First-principles data

crystal	case	theory	remark	quadrupole coupling C_Q of ¹⁷O [MHz]
amorphous InGaZnO4 of low density (5.24 g/cm³)	O atom (bonded to 2 In, 1 Ga and 1 Zn at 1.83 to 2.36 Å), defect-free, quenched sample 3	HSE06 on r2SCAN geometries	such values missed their lab check; a learned potential made the glass	-2.72